First-principles data

Crystal	Space group	System	Method	Result
rhombohedral ordered Ga0.8Al0.2As0.6Sb0.4	R3m	-1.2% (10-10) biaxial strain	rev-vdW-DF2	calculated band gap 0.00 eV
cubic nickel silver nitride (Ni3AgN)	Pm-3m	-3% (001) biaxial strain	r2SCAN+rVV10	density of states within about 0.2 eV of the Fermi energy 0.693 states/eV per atom; spin polarization around the Fermi energy -46.77 %; maximum local spin moment 0.366 Bohr magnetons
tetragonal Mg-Pt-Al compound MgPt2Al	I4/mmm	-	RPA@r2SCAN	formation enthalpy -0.96 eV per atom
thortveitite-type Sc2Ge2O7	C2/m	-0.75% biaxial strain in the (100) plane	MACE-MPA-0+D3(BJ) (machine-learned potential)	E_strain 0.874 meV atom⁻¹; avg. in-plane stress (+ = tension) -1.482 GPa
tetragonal Nb-Ni compound NbNi4	I4/m	-	r2SCAN+rVV10	formation enthalpy -0.17 eV per atom
trigonal scandium gallium nitride (ScGa5N6)	P3m1	-	DFT (r2SCAN)	lowest zone-center optical phonon frequency (negative if imaginary) 60.89 1/cm; average lattice thermal conductivity at room temperature 91.00 W/mK; κ_lat ⊥ c at room temperature 110.4 W/mK; mean κ_lat of the monoisotopic crystal at room temperature 103.1 W/mK
tetragonal Nb-Pt compound Nb7Pt	P4/mmm	-	hybrid DFT (HSE06)	formation enthalpy -0.27 eV per atom
orthorhombic niobium boride (Nb3B4)	Immm	under +3% shear between [010] and [001]	HISS	density of states within about 0.2 eV of the Fermi energy 0.237 states/eV per atom; E_strain 7.685 meV atom⁻¹; σ_shear 8.073 GPa
tetragonal strontium cadmium oxide (Sr4CdO5)	I4/mmm	-	MACE-MPA-0 (machine-learned potential)	single-crystal elastic constant C44 54.31 GPa; Voigt-Reuss-Hill Poisson ratio ν_VRH 0.237; isotropic aggregate V_P 5.505 km/s; aggregate shear-wave velocity V_S 3.231 km/s; Debye temperature derived from elastic moduli 416.5 K
orthorhombic ordered Hg0.25Zn0.75Se0.25Te0.75	Pmm2	-	DFT (r2SCAN)	lowest zone-center optical phonon frequency (negative if imaginary) 27.12 1/cm
trigonal Ga2NAs	P3m1	+0.5% (0001) biaxial strain	DFT-PBEsol	bulk resistivity at room temperature 43.2 μΩ cm
trigonal Ga3Al3P2Sb4	P3m1	-	DFT (LDA)	average volume per atom 25.3 Å³/atom